Compound & Case & Theory & Remark & Reaction Gibbs free energy at 700 K and 1 bar [kJ mol⁻¹] \\
\hline
gas-phase reaction MnCp(CO)2(CNMe) → MnCp(CO)(CNMe) + CO & CNMe: methyl isocyanide & ωB97M-V//PBE0-D3(BJ) & this method missed its lab check; unsure, as CCSD(T) disagrees & 38 \\
gas-phase reaction AlH2Me → AlH + CH4 & - & ωB97M-V//PBE0-D3(BJ) & not checked against measurements & 36 \\